First-principles data

crystal  symmetry  functional  result
Br₆CuHfLi  R3, rhombohedral  HSE06  calculated Eg 3.07 eV
Cd₄Mg₃S₅Se₂  R3m, rhombohedral  PET-OMAD-S (machine-learned potential)  enthalpy of formation -0.91 eV atom⁻¹